First-principles data

compound; method; remark; result
melt-quenched amorphous ITZO (In:Zn:Sn = 64:22:14); DFT-r2SCAN; a learned potential made the glass; static dielectric constant 15.2
amorphous Hf38Al37Y25 oxynitride with 50% N; DFT-r2SCAN; a learned potential made the glass; static dielectric constant 17.8
melt-quenched amorphous Se-Ge-Te (31 at.% Ge and 21 at.% Te, balance Se); DFT-r2SCAN; a learned potential made the glass; static dielectric constant 11.0
melt-quenched amorphous tantalum barium oxide (Ta0.73Ba0.27O2.095); r2SCAN+rVV10; a learned potential made the glass; "density 7.194 g/cm³; Young's modulus 73.8 GPa; mean coordination of the cations 6.42; mean bond length 2.270 Å; formation energy -3.17 eV/atom"